Relaxed structures from a DFT study of the etch step (*Ge)2(*GeH)Ge(NH2) + HCl(g) → (*Ge)2GeCl(NH2) + *GeH2 (HCl breaking the Ge-Ge dimer bond) on Ge(100)-(2×1), with one H on each dimer atom

They can include metastable forms, forms that only their symmetry keeps from distorting, and reference structures, such as a clean host or a free molecule. Many lattices were held, and may come from another functional. Learned potentials proposed many of the starting structures, and made any amorphous part.

A slab (1 Cl, 56 Ge, 26 H and 1 N atoms), relaxed in r2SCAN+rVV10 with the first 32 atoms held:
84
Lattice="11.3135 0 0 0 11.3135 0 0 0 27.5" pbc="T T F"
H 3.677 0.849 6.007
H 9.331 0.846 6
H 4.808 1.98 6.007
H 10.467 1.982 6
H 0.846 3.674 6
H 6.505 3.677 6.007
H 1.982 4.811 6
H 7.637 4.808 6.007
H 3.674 6.503 6
H 9.334 6.505 6.007
H 4.811 7.639 6
H 10.465 7.637 6.007
H 0.849 9.334 6.007
H 6.503 9.331 6
H 1.98 10.465 6.007
H 7.639 10.467 6
Ge 2.828 0 6.937
Ge 8.485 0 6.937
Ge 0 2.828 6.937
Ge 5.657 2.828 6.937
Ge 2.828 5.657 6.937
Ge 8.485 5.657 6.937
Ge 0 8.485 6.937
Ge 5.657 8.485 6.937
Ge 1.414 1.414 8.352
Ge 7.071 1.414 8.352
Ge 4.243 4.243 8.352
Ge 9.899 4.243 8.352
Ge 1.414 7.071 8.352
Ge 7.071 7.071 8.352
Ge 4.243 9.899 8.352
Ge 9.899 9.899 8.352
Ge 11.29 0.024 9.763
Ge 8.507 2.808 9.766
Ge 2.806 2.851 9.762
Ge 0.018 5.636 9.762
Ge 5.635 5.68 9.763
Ge 2.85 8.466 9.765
Ge 8.464 8.505 9.764
Ge 5.678 11.291 9.762
Ge 4.243 1.414 11.091
Ge 7.072 4.246 11.097
Ge 9.897 7.07 11.099
Ge 1.412 9.903 11.093
Ge 9.899 1.415 11.267
Ge 1.41 4.242 11.258
Ge 4.247 7.073 11.265
Ge 7.071 9.9 11.263
Ge 2.83 0.001 12.46
Ge 5.661 2.823 12.458
Ge 8.483 5.657 12.474
Ge 0.001 8.487 12.458
Ge 0.002 2.829 12.731
Ge 2.822 5.658 12.715
Ge 5.663 8.487 12.732
Ge 8.489 11.309 12.731
Ge 1.495 1.329 14.025
Ge 6.986 1.486 14.025
Ge 4.312 4.156 13.999
Ge 9.823 4.325 14.032
Ge 7.157 7 14.039
Ge 1.335 7.154 14.014
Ge 9.987 9.817 14.025
Ge 4.162 9.98 14.022
Ge 5.122 0.528 15.292
Ge 3.359 2.299 15.282
Ge 7.935 3.371 15.265
Ge 6.133 5.156 15.28
Ge 10.797 6.19 15.289
Ge 9.03 7.959 15.299
Ge 2.307 9.006 15.288
Ge 0.54 10.775 15.29
H 5.503 0.151 16.743
H 2.977 2.688 16.732
H 8.322 2.967 16.72
H 11.209 5.81 16.728
H 8.655 8.353 16.746
H 2.683 8.622 16.736
H 0.161 11.151 16.741
N 5.456 5.725 16.909
H 4.909 5.003 17.369
H 6.177 6.029 17.556
H 8.504 4.37 17.888
Cl 8.599 5.443 18.6

A slab (1 Cl, 56 Ge, 26 H and 1 N atoms), relaxed in r2SCAN+rVV10 with the first 32 atoms held:
84
Lattice="11.3135 0 0 0 11.3135 0 0 0 27.5" pbc="T T F"
H 3.677 0.849 6.007
H 9.331 0.846 6
H 4.808 1.98 6.007
H 10.467 1.982 6
H 0.846 3.674 6
H 6.505 3.677 6.007
H 1.982 4.811 6
H 7.637 4.808 6.007
H 3.674 6.503 6
H 9.334 6.505 6.007
H 4.811 7.639 6
H 10.465 7.637 6.007
H 0.849 9.334 6.007
H 6.503 9.331 6
H 1.98 10.465 6.007
H 7.639 10.467 6
Ge 2.828 0 6.937
Ge 8.485 0 6.937
Ge 0 2.828 6.937
Ge 5.657 2.828 6.937
Ge 2.828 5.657 6.937
Ge 8.485 5.657 6.937
Ge 0 8.485 6.937
Ge 5.657 8.485 6.937
Ge 1.414 1.414 8.352
Ge 7.071 1.414 8.352
Ge 4.243 4.243 8.352
Ge 9.899 4.243 8.352
Ge 1.414 7.071 8.352
Ge 7.071 7.071 8.352
Ge 4.243 9.899 8.352
Ge 9.899 9.899 8.352
Ge 11.289 0.024 9.761
Ge 8.507 2.806 9.765
Ge 2.807 2.851 9.764
Ge 0.021 5.634 9.762
Ge 5.634 5.679 9.763
Ge 2.85 8.463 9.764
Ge 8.463 8.506 9.765
Ge 5.679 11.292 9.762
Ge 4.243 1.415 11.096
Ge 7.067 4.242 11.094
Ge 9.897 7.065 11.097
Ge 1.412 9.901 11.09
Ge 9.899 1.413 11.265
Ge 1.413 4.242 11.262
Ge 4.244 7.072 11.265
Ge 7.069 9.9 11.262
Ge 5.66 2.827 12.466
Ge 8.481 5.65 12.467
Ge 0 8.485 12.457
Ge 2.827 11.312 12.461
Ge 8.483 -0.001 12.728
Ge 0.002 2.828 12.729
Ge 2.829 5.653 12.722
Ge 5.657 8.487 12.729
Ge 1.495 1.331 14.023
Ge 6.996 1.498 14.029
Ge 4.32 4.161 14.02
Ge 9.806 4.306 14.029
Ge 7.148 6.989 14.025
Ge 1.345 7.161 14.015
Ge 9.984 9.82 14.017
Ge 4.159 9.981 14.023
Ge 5.131 0.528 15.286
Ge 3.36 2.295 15.284
Ge 7.946 3.357 15.304
Ge 6.16 5.146 15.298
Ge 10.78 6.192 15.25
Ge 9.011 7.963 15.282
Ge 2.302 9.016 15.294
Ge 0.531 10.781 15.287
H 5.504 0.148 16.738
H 2.979 2.676 16.736
H 8.34 2.953 16.737
H 11.182 5.816 16.712
H 8.649 8.342 16.736
H 2.679 8.63 16.741
H 0.145 11.162 16.736
N 5.54 5.752 16.938
H 5.026 5.033 17.439
H 6.303 6.054 17.539
H 9.767 5.752 17.882
Cl 8.787 5.622 18.713

A slab (1 Cl, 56 Ge, 26 H and 1 N atoms), relaxed in r2SCAN+rVV10 with the first 32 atoms held:
84
Lattice="11.3135 0 0 0 11.3135 0 0 0 27.5" pbc="T T F"
H 3.677 0.849 6.007
H 9.331 0.846 6
H 4.808 1.98 6.007
H 10.467 1.982 6
H 0.846 3.674 6
H 6.505 3.677 6.007
H 1.982 4.811 6
H 7.637 4.808 6.007
H 3.674 6.503 6
H 9.334 6.505 6.007
H 4.811 7.639 6
H 10.465 7.637 6.007
H 0.849 9.334 6.007
H 6.503 9.331 6
H 1.98 10.465 6.007
H 7.639 10.467 6
Ge 2.828 0 6.937
Ge 8.485 0 6.937
Ge 0 2.828 6.937
Ge 5.657 2.828 6.937
Ge 2.828 5.657 6.937
Ge 8.485 5.657 6.937
Ge 0 8.485 6.937
Ge 5.657 8.485 6.937
Ge 1.414 1.414 8.352
Ge 7.071 1.414 8.352
Ge 4.243 4.243 8.352
Ge 9.899 4.243 8.352
Ge 1.414 7.071 8.352
Ge 7.071 7.071 8.352
Ge 4.243 9.899 8.352
Ge 9.899 9.899 8.352
Ge 11.291 0.023 9.762
Ge 8.507 2.808 9.765
Ge 2.807 2.851 9.764
Ge 0.02 5.635 9.762
Ge 5.634 5.68 9.763
Ge 2.852 8.462 9.764
Ge 8.463 8.507 9.764
Ge 5.679 11.291 9.762
Ge 4.245 1.415 11.093
Ge 7.07 4.245 11.096
Ge 9.895 7.068 11.096
Ge 1.415 9.902 11.091
Ge 9.9 1.414 11.264
Ge 1.414 4.246 11.26
Ge 4.247 7.073 11.266
Ge 7.071 9.9 11.262
Ge 2.829 0.003 12.459
Ge 5.659 2.828 12.463
Ge 8.474 5.663 12.471
Ge 0 8.486 12.456
Ge 8.483 0 12.726
Ge 0.005 2.829 12.723
Ge 2.834 5.651 12.724
Ge 5.66 8.487 12.732
Ge 1.498 1.335 14.02
Ge 6.992 1.494 14.024
Ge 4.319 4.154 14.028
Ge 9.817 4.317 14.015
Ge 7.134 6.983 14.047
Ge 1.347 7.161 14.013
Ge 9.982 9.82 14.015
Ge 4.167 9.99 14.021
Ge 5.128 0.538 15.292
Ge 3.353 2.298 15.294
Ge 7.972 3.345 15.288
Ge 6.185 5.086 15.317
Ge 10.783 6.196 15.253
Ge 9.011 7.963 15.282
Ge 2.299 9.026 15.282
Ge 0.525 10.789 15.282
H 5.511 0.152 16.74
H 2.965 2.674 16.74
H 8.342 2.964 16.733
H 11.18 5.818 16.713
H 8.669 8.334 16.744
H 2.676 8.638 16.732
H 0.145 11.165 16.734
N 5.678 5.286 17.088
H 4.975 6.006 17.226
H 6.474 5.5 17.682
H 9.752 5.75 17.922
Cl 8.897 5.599 18.875

A slab (1 Cl, 56 Ge, 26 H and 1 N atoms), relaxed in r2SCAN+rVV10 with the first 32 atoms held:
84
Lattice="11.3135 0 0 0 11.3135 0 0 0 27.5" pbc="T T F"
H 3.677 0.849 6.007
H 9.331 0.846 6
H 4.808 1.98 6.007
H 10.467 1.982 6
H 0.846 3.674 6
H 6.505 3.677 6.007
H 1.982 4.811 6
H 7.637 4.808 6.007
H 3.674 6.503 6
H 9.334 6.505 6.007
H 4.811 7.639 6
H 10.465 7.637 6.007
H 0.849 9.334 6.007
H 6.503 9.331 6
H 1.98 10.465 6.007
H 7.639 10.467 6
Ge 2.828 0 6.937
Ge 8.485 0 6.937
Ge 0 2.828 6.937
Ge 5.657 2.828 6.937
Ge 2.828 5.657 6.937
Ge 8.485 5.657 6.937
Ge 0 8.485 6.937
Ge 5.657 8.485 6.937
Ge 1.414 1.414 8.352
Ge 7.071 1.414 8.352
Ge 4.243 4.243 8.352
Ge 9.899 4.243 8.352
Ge 1.414 7.071 8.352
Ge 7.071 7.071 8.352
Ge 4.243 9.899 8.352
Ge 9.899 9.899 8.352
Ge 11.292 0.023 9.762
Ge 8.508 2.807 9.764
Ge 2.806 2.852 9.764
Ge 0.018 5.635 9.76
Ge 5.636 5.68 9.763
Ge 2.852 8.464 9.763
Ge 8.462 8.507 9.763
Ge 5.679 11.291 9.761
Ge 4.247 1.416 11.092
Ge 7.075 4.245 11.096
Ge 9.895 7.068 11.093
Ge 1.414 9.899 11.091
Ge 9.899 1.413 11.262
Ge 1.409 4.244 11.256
Ge 4.249 7.076 11.263
Ge 7.069 9.897 11.261
Ge 2.834 0 12.456
Ge 5.666 2.825 12.46
Ge 8.49 5.653 12.471
Ge 0.003 8.482 12.452
Ge 0.002 2.827 12.723
Ge 2.826 5.659 12.714
Ge 5.663 8.488 12.73
Ge 8.488 11.306 12.725
Ge 1.495 1.331 14.014
Ge 6.996 1.488 14.024
Ge 4.313 4.157 14.003
Ge 9.83 4.321 14.03
Ge 7.162 7 14.029
Ge 1.34 7.153 14.011
Ge 9.989 9.812 14.015
Ge 4.164 9.981 14.023
Ge 5.126 0.532 15.288
Ge 3.357 2.299 15.279
Ge 7.941 3.37 15.267
Ge 6.141 5.16 15.281
Ge 10.803 6.187 15.286
Ge 9.031 7.955 15.293
Ge 2.303 9.011 15.283
Ge 0.535 10.78 15.274
H 5.498 0.164 16.745
H 2.979 2.683 16.733
H 8.331 2.955 16.719
H 11.211 5.808 16.726
H 8.65 8.353 16.739
H 2.673 8.639 16.737
H 0.152 11.159 16.724
N 5.496 5.75 16.917
H 5.004 5.019 17.423
H 6.239 6.09 17.521
H 8.527 4.343 17.878
Cl 8.633 5.413 18.595

A slab (1 Cl, 56 Ge, 26 H and 1 N atoms), relaxed in r2SCAN+rVV10 with the first 32 atoms held:
84
Lattice="11.3135 0 0 0 11.3135 0 0 0 27.5" pbc="T T F"
H 3.677 0.849 6.007
H 9.331 0.846 6
H 4.808 1.98 6.007
H 10.467 1.982 6
H 0.846 3.674 6
H 6.505 3.677 6.007
H 1.982 4.811 6
H 7.637 4.808 6.007
H 3.674 6.503 6
H 9.334 6.505 6.007
H 4.811 7.639 6
H 10.465 7.637 6.007
H 0.849 9.334 6.007
H 6.503 9.331 6
H 1.98 10.465 6.007
H 7.639 10.467 6
Ge 2.828 0 6.937
Ge 8.485 0 6.937
Ge 0 2.828 6.937
Ge 5.657 2.828 6.937
Ge 2.828 5.657 6.937
Ge 8.485 5.657 6.937
Ge 0 8.485 6.937
Ge 5.657 8.485 6.937
Ge 1.414 1.414 8.352
Ge 7.071 1.414 8.352
Ge 4.243 4.243 8.352
Ge 9.899 4.243 8.352
Ge 1.414 7.071 8.352
Ge 7.071 7.071 8.352
Ge 4.243 9.899 8.352
Ge 9.899 9.899 8.352
Ge 11.288 0.025 9.763
Ge 2.834 2.844 9.765
Ge 8.513 2.801 9.766
Ge 0.005 5.642 9.76
Ge 5.63 5.683 9.765
Ge 2.85 8.463 9.763
Ge 8.473 8.476 9.765
Ge 5.671 11.31 9.755
Ge 4.282 1.441 11.141
Ge 7.072 4.245 11.091
Ge 9.869 7.027 11.149
Ge 1.414 9.901 11.088
Ge 1.425 4.25 11.207
Ge 7.065 9.892 11.196
Ge 9.901 1.415 11.273
Ge 4.24 7.074 11.268
Ge 2.832 0.013 12.451
Ge 5.717 2.87 12.538
Ge 11.303 8.482 12.451
Ge 8.432 5.601 12.553
Ge 0.034 2.872 12.679
Ge 2.796 5.653 12.701
Ge 5.659 8.529 12.685
Ge 8.446 11.275 12.672
Ge 1.494 1.355 13.989
Ge 7.025 1.443 14.047
Ge 4.264 4.158 14.026
Ge 7.124 7.069 14.024
Ge 1.313 7.155 14.017
Ge 9.958 9.819 13.989
Ge 4.157 9.994 14.01
Ge 9.862 4.287 14.059
H 9.916 1.383 15.186
Ge 0.498 10.815 15.231
Ge 5.125 0.527 15.298
Ge 3.343 2.283 15.303
Ge 8.83 2.474 15.322
Ge 10.773 6.191 15.306
Ge 9.014 7.973 15.295
Ge 2.259 9.062 15.25
Ge 5.58 5.719 15.364
H 3.475 6.726 16.033
N 4.378 6.561 16.462
H 5.488 0.13 16.748
H 2.952 2.668 16.746
H 8.637 8.371 16.739
H 2.591 8.735 16.727
H 0.139 11.174 16.692
H 8.621 2.656 16.82
H 11.167 5.839 16.758
Cl 6.872 4.768 16.858
H 4.699 7.42 16.895

A slab (1 Cl, 56 Ge, 26 H and 1 N atoms), relaxed in r2SCAN+rVV10 with the first 32 atoms held:
84
Lattice="11.3135 0 0 0 11.3135 0 0 0 27.5" pbc="T T F"
H 3.677 0.849 6.007
H 9.331 0.846 6
H 4.808 1.98 6.007
H 10.467 1.982 6
H 0.846 3.674 6
H 6.505 3.677 6.007
H 1.982 4.811 6
H 7.637 4.808 6.007
H 3.674 6.503 6
H 9.334 6.505 6.007
H 4.811 7.639 6
H 10.465 7.637 6.007
H 0.849 9.334 6.007
H 6.503 9.331 6
H 1.98 10.465 6.007
H 7.639 10.467 6
Ge 2.828 0 6.937
Ge 8.485 0 6.937
Ge 0 2.828 6.937
Ge 5.657 2.828 6.937
Ge 2.828 5.657 6.937
Ge 8.485 5.657 6.937
Ge 0 8.485 6.937
Ge 5.657 8.485 6.937
Ge 1.414 1.414 8.352
Ge 7.071 1.414 8.352
Ge 4.243 4.243 8.352
Ge 9.899 4.243 8.352
Ge 1.414 7.071 8.352
Ge 7.071 7.071 8.352
Ge 4.243 9.899 8.352
Ge 9.899 9.899 8.352
Ge 11.288 0.026 9.763
Ge 2.837 2.842 9.764
Ge 8.512 2.801 9.766
Ge 0.003 5.643 9.755
Ge 5.631 5.683 9.765
Ge 2.851 8.464 9.763
Ge 8.468 8.48 9.765
Ge 5.67 11.31 9.762
Ge 4.285 1.448 11.15
Ge 7.068 4.241 11.091
Ge 9.871 7.032 11.139
Ge 1.412 9.901 11.088
Ge 1.421 4.248 11.197
Ge 7.062 9.889 11.208
Ge 9.899 1.413 11.273
Ge 4.24 7.074 11.269
Ge 11.3 8.483 12.449
Ge 2.831 0.012 12.452
Ge 8.446 5.597 12.535
Ge 5.709 2.885 12.555
Ge 0.038 2.867 12.672
Ge 2.784 5.656 12.685
Ge 5.661 8.515 12.704
Ge 8.441 11.282 12.679
Ge 1.496 1.358 13.989
Ge 4.247 4.196 14.029
Ge 9.871 4.29 14.044
Ge 7.158 7.042 14.028
Ge 1.317 7.158 14.009
Ge 9.955 9.82 13.986
Ge 4.157 10.002 14.019
Ge 7.024 1.455 14.056
H 9.919 1.409 15.221
Ge 2.242 9.061 15.248
Ge 0.491 10.822 15.23
Ge 5.123 0.541 15.307
Ge 3.343 2.301 15.296
Ge 8.827 2.498 15.323
Ge 10.784 6.192 15.297
Ge 9.029 7.972 15.302
Ge 5.595 5.738 15.379
H 4.507 7.818 15.98
N 4.774 6.968 16.462
H 2.944 2.675 16.742
H 11.181 5.828 16.747
H 8.647 8.362 16.746
H 2.566 8.729 16.726
H 0.135 11.178 16.692
H 5.478 0.153 16.76
H 8.623 2.737 16.813
Cl 6.498 4.454 16.907
H 3.978 6.626 16.99

A slab (1 Cl, 56 Ge, 26 H and 1 N atoms), relaxed in r2SCAN+rVV10 with the first 32 atoms held:
84
Lattice="11.3135 0 0 0 11.3135 0 0 0 27.5" pbc="T T F"
H 3.677 0.848 6.007
H 9.331 0.846 6
H 4.808 1.98 6.007
H 10.467 1.982 6
H 0.846 3.674 6
H 6.505 3.677 6.007
H 1.982 4.811 6
H 7.637 4.808 6.007
H 3.674 6.503 6
H 9.334 6.505 6.007
H 4.811 7.639 6
H 10.465 7.637 6.007
H 0.848 9.334 6.007
H 6.503 9.331 6
H 1.98 10.465 6.007
H 7.639 10.467 6
Ge 2.828 0 6.937
Ge 8.485 0 6.937
Ge 0 2.828 6.937
Ge 5.657 2.828 6.937
Ge 2.828 5.657 6.937
Ge 8.485 5.657 6.937
Ge 0 8.485 6.937
Ge 5.657 8.485 6.937
Ge 1.414 1.414 8.352
Ge 7.071 1.414 8.352
Ge 4.243 4.243 8.352
Ge 9.899 4.243 8.352
Ge 1.414 7.071 8.352
Ge 7.071 7.071 8.352
Ge 4.243 9.899 8.352
Ge 9.899 9.899 8.352
Ge 11.29 0.023 9.766
Ge 2.833 2.843 9.766
Ge 8.515 2.799 9.767
Ge 0.005 5.642 9.758
Ge 5.63 5.684 9.766
Ge 2.849 8.464 9.766
Ge 8.469 8.481 9.766
Ge 5.67 11.309 9.758
Ge 4.277 1.437 11.143
Ge 7.072 4.243 11.089
Ge 9.877 7.036 11.14
Ge 1.414 9.901 11.097
Ge 1.422 4.251 11.207
Ge 7.063 9.893 11.206
Ge 9.903 1.412 11.277
Ge 4.24 7.075 11.272
Ge 2.834 0.008 12.465
Ge 5.713 2.867 12.533
Ge 8.451 5.601 12.534
Ge 11.304 8.481 12.462
Ge 0.039 2.866 12.683
Ge 2.786 5.659 12.699
Ge 5.656 8.527 12.698
Ge 8.449 11.276 12.682
Ge 1.489 1.349 14.001
Ge 7.023 1.448 14.046
Ge 4.249 4.156 14.009
Ge 9.865 4.29 14.05
Ge 7.158 7.063 14.007
Ge 1.322 7.159 14.03
Ge 9.965 9.825 13.999
Ge 4.154 9.987 14.031
Ge 0.516 10.797 15.248
Ge 5.128 0.53 15.304
H 9.886 1.424 15.301
Ge 3.344 2.284 15.304
Ge 8.795 2.516 15.333
Ge 5.585 5.73 15.3
Ge 10.781 6.186 15.306
Ge 9.028 7.971 15.301
Ge 2.279 9.033 15.283
N 4.395 6.924 16.059
H 4.867 7.613 16.64
H 2.962 2.684 16.748
H 3.713 6.456 16.65
H 8.626 8.356 16.744
H 0.13 11.182 16.696
H 5.494 0.148 16.759
H 8.518 2.792 16.805
H 11.164 5.822 16.761
H 2.551 8.761 16.779
Cl 6.59 4.729 16.995

A slab (1 Cl, 56 Ge, 26 H and 1 N atoms), relaxed in r2SCAN+rVV10 with the first 32 atoms held:
84
Lattice="11.3135 0 0 0 11.3135 0 0 0 27.5" pbc="T T F"
H 3.677 0.849 6.007
H 9.331 0.846 6
H 4.808 1.98 6.007
H 10.467 1.982 6
H 0.846 3.674 6
H 6.505 3.677 6.007
H 1.982 4.811 6
H 7.637 4.808 6.007
H 3.674 6.503 6
H 9.334 6.505 6.007
H 4.811 7.639 6
H 10.465 7.637 6.007
H 0.849 9.334 6.007
H 6.503 9.331 6
H 1.98 10.465 6.007
H 7.639 10.467 6
Ge 2.828 0 6.937
Ge 8.485 0 6.937
Ge 0 2.828 6.937
Ge 5.657 2.828 6.937
Ge 2.828 5.657 6.937
Ge 8.485 5.657 6.937
Ge 0 8.485 6.937
Ge 5.657 8.485 6.937
Ge 1.414 1.414 8.352
Ge 7.071 1.414 8.352
Ge 4.243 4.243 8.352
Ge 9.899 4.243 8.352
Ge 1.414 7.071 8.352
Ge 7.071 7.071 8.352
Ge 4.243 9.899 8.352
Ge 9.899 9.899 8.352
Ge 11.291 0.027 9.763
Ge 8.509 2.809 9.768
Ge 2.797 2.856 9.76
Ge 0.014 5.636 9.762
Ge 5.64 5.679 9.764
Ge 2.852 8.466 9.764
Ge 8.465 8.5 9.764
Ge 5.679 11.288 9.759
Ge 4.236 1.412 11.076
Ge 7.08 4.252 11.105
Ge 9.899 7.068 11.105
Ge 1.412 9.901 11.091
Ge 9.901 1.418 11.269
Ge 1.399 4.243 11.261
Ge 4.249 7.071 11.261
Ge 7.075 9.896 11.256
Ge 5.661 2.812 12.438
Ge 2.829 0.003 12.456
Ge 8.5 5.651 12.502
Ge 0.002 8.488 12.458
Ge 11.306 2.838 12.749
Ge 2.805 5.675 12.704
Ge 5.663 8.486 12.73
Ge 8.494 11.3 12.716
Ge 1.49 1.324 14.023
Ge 6.999 1.483 13.995
Ge 4.275 4.136 13.967
Ge 1.308 7.139 14.021
Ge 9.971 9.799 14.019
Ge 4.16 9.981 14.017
Ge 9.83 4.329 14.093
Ge 7.185 7.032 14.058
Ge 6.204 5.061 15.143
Ge 5.144 0.523 15.273
Ge 3.364 2.278 15.278
Ge 7.97 3.3 15.315
Ge 2.294 9.006 15.265
Ge 0.522 10.773 15.278
Ge 10.794 6.194 15.368
Ge 9.042 7.967 15.369
H 5.523 0.157 16.729
H 3.006 2.696 16.728
H 2.687 8.625 16.717
H 0.154 11.152 16.732
H 8.221 2.86 16.758
H 11.309 5.84 16.771
H 8.653 8.492 16.758
N 5.646 5.509 17.015
H 5.099 6.365 17.071
H 5.12 4.758 17.456
H 6.604 5.635 17.499
Cl 8.476 5.658 17.687

A slab (1 Cl, 56 Ge, 26 H and 1 N atoms), relaxed in r2SCAN+rVV10 with the first 32 atoms held:
84
Lattice="11.3135 0 0 0 11.3135 0 0 0 27.5" pbc="T T F"
H 3.677 0.849 6.007
H 9.331 0.846 6
H 4.808 1.98 6.007
H 10.467 1.982 6
H 0.846 3.674 6
H 6.505 3.677 6.007
H 1.982 4.811 6
H 7.637 4.808 6.007
H 3.674 6.503 6
H 9.334 6.505 6.007
H 4.811 7.639 6
H 10.465 7.637 6.007
H 0.849 9.334 6.007
H 6.503 9.331 6
H 1.98 10.465 6.007
H 7.639 10.467 6
Ge 2.828 0 6.937
Ge 8.485 0 6.937
Ge 0 2.828 6.937
Ge 5.657 2.828 6.937
Ge 2.828 5.657 6.937
Ge 8.485 5.657 6.937
Ge 0 8.485 6.937
Ge 5.657 8.485 6.937
Ge 1.414 1.414 8.352
Ge 7.071 1.414 8.352
Ge 4.243 4.243 8.352
Ge 9.899 4.243 8.352
Ge 1.414 7.071 8.352
Ge 7.071 7.071 8.352
Ge 4.243 9.899 8.352
Ge 9.899 9.899 8.352
Ge 11.294 0.019 9.764
Ge 8.508 2.805 9.765
Ge 2.807 2.852 9.764
Ge 0.025 5.634 9.76
Ge 5.632 5.681 9.763
Ge 2.845 8.466 9.766
Ge 8.467 8.503 9.762
Ge 5.678 11.294 9.759
Ge 4.245 1.415 11.093
Ge 7.064 4.237 11.093
Ge 9.915 7.079 11.093
Ge 1.407 9.895 11.105
Ge 9.904 1.413 11.262
Ge 1.423 4.253 11.263
Ge 4.228 7.061 11.263
Ge 7.071 9.9 11.252
Ge 8.503 5.647 12.441
Ge 2.829 0.001 12.458
Ge 5.634 2.846 12.472
Ge 0.024 8.462 12.489
Ge 0.019 2.828 12.717
Ge 5.634 8.497 12.704
Ge 8.49 11.304 12.716
Ge 2.815 5.668 12.756
Ge 1.502 1.334 14.022
Ge 6.98 1.474 13.991
Ge 9.857 4.337 14.01
Ge 7.174 7.029 13.971
Ge 9.987 9.82 14.013
Ge 4.149 9.975 14.023
Ge 4.263 4.151 14.07
Ge 1.352 7.149 14.099
Ge 6.259 5.077 15.124
Ge 8.014 3.308 15.237
Ge 5.135 0.512 15.279
Ge 3.359 2.264 15.326
Ge 10.79 6.182 15.327
Ge 9.026 7.952 15.28
Ge 2.296 9.036 15.326
Ge 0.525 10.797 15.284
Cl 2.886 5.68 16.575
H 5.544 0.12 16.72
H 8.299 3.019 16.728
H 8.581 8.333 16.718
H 0.123 11.201 16.722
H 2.988 2.596 16.783
H 11.085 5.79 16.787
H 2.683 8.734 16.785
N 5.802 5.601 17.012
H 4.727 5.701 17.009
H 6.233 6.483 17.278
H 6.071 4.892 17.69

A slab (56 Ge, 25 H and 1 N atoms), relaxed in r2SCAN+rVV10 with the first 32 atoms held:
82
Lattice="11.3135 0 0 0 11.3135 0 0 0 27.5" pbc="T T F"
H 3.677 0.849 6.007
H 9.331 0.846 6
H 4.808 1.98 6.007
H 10.467 1.982 6
H 0.846 3.674 6
H 6.505 3.677 6.007
H 1.982 4.811 6
H 7.637 4.808 6.007
H 3.674 6.503 6
H 9.334 6.505 6.007
H 4.811 7.639 6
H 10.465 7.637 6.007
H 0.849 9.334 6.007
H 6.503 9.331 6
H 1.98 10.465 6.007
H 7.639 10.467 6
Ge 2.828 0 6.937
Ge 8.485 0 6.937
Ge 0 2.828 6.937
Ge 5.657 2.828 6.937
Ge 2.828 5.657 6.937
Ge 8.485 5.657 6.937
Ge 0 8.485 6.937
Ge 5.657 8.485 6.937
Ge 1.414 1.414 8.352
Ge 7.071 1.414 8.352
Ge 4.243 4.243 8.352
Ge 9.899 4.243 8.352
Ge 1.414 7.071 8.352
Ge 7.071 7.071 8.352
Ge 4.243 9.899 8.352
Ge 9.899 9.899 8.352
Ge 11.29 0.023 9.763
Ge 8.507 2.806 9.765
Ge 2.807 2.851 9.764
Ge 0.021 5.635 9.761
Ge 5.634 5.68 9.763
Ge 2.85 8.463 9.764
Ge 8.465 8.505 9.764
Ge 5.68 11.292 9.761
Ge 4.246 1.416 11.094
Ge 7.071 4.245 11.094
Ge 9.899 7.067 11.096
Ge 1.414 9.901 11.094
Ge 9.899 1.413 11.266
Ge 1.411 4.244 11.26
Ge 4.244 7.072 11.264
Ge 7.071 9.9 11.26
Ge 2.831 0.002 12.46
Ge 5.664 2.827 12.463
Ge 8.486 5.653 12.465
Ge 0.001 8.484 12.46
Ge 0 2.83 12.726
Ge 2.824 5.657 12.722
Ge 5.657 8.489 12.725
Ge 8.482 11.311 12.729
Ge 1.492 1.331 14.019
Ge 6.997 1.496 14.029
Ge 4.315 4.159 14.014
Ge 9.818 4.318 14.028
Ge 7.153 6.995 14.019
Ge 1.336 7.154 14.021
Ge 9.982 9.818 14.02
Ge 4.161 9.982 14.021
Ge 5.129 0.53 15.286
Ge 3.356 2.295 15.28
Ge 7.951 3.364 15.289
Ge 6.162 5.145 15.279
Ge 10.79 6.182 15.285
Ge 9.022 7.951 15.284
Ge 2.302 9.014 15.288
Ge 0.531 10.781 15.284
H 5.503 0.154 16.739
H 2.975 2.683 16.73
H 8.328 2.984 16.737
H 11.173 5.806 16.736
H 8.641 8.332 16.736
H 2.685 8.632 16.735
H 0.148 11.167 16.732
N 5.574 5.749 16.935
H 5.133 5.02 17.488
H 6.333 6.135 17.489
